| Compound | Case | Method | Remark | Lowest-formation-energy charge state with the Fermi level at the valence band edge of amorphous InGa3Zn2O8 [e] | q at E_F = E_CBM of amorphous InGa3Zn2O8 [e] |
|---|---|---|---|---|---|
| interstitial Ga near the interface of amorphous Al2O3 on amorphous InGa3Zn2O8 | 6.8 Å into the amorphous InGa3Zn2O8 from interface 1, bonded to 4 O at charge +3, bonded to 1 In + 3 O at charge +1 | TASK | one site in one model; shallow levels aren't counted | 3 | 1 |